Calculated properties

| Compound | Case | Theory | Remark | IIR per cell (E ⊥ surface) [km/mol] |
|---|---|---|---|---|
| SiO2(101) (α-cristobalite, 4.9 single silanols/nm²) | band of the Hf-S stretch of SH bonded to Hf (mixed with the torsion of SH bonded to Hf; one mode per cell) at the reacting site after the step O-HfBr3* + H2S → O-HfBr2(SH)* + HBr (earlier: HfBr4 binds at O-H and loses Br as HBr), 1.6 nm² surface cell | DFT-PBEsol | not checked against measurements; the product may have lower forms; less sure, as it couples to atoms that were held | 0.1 |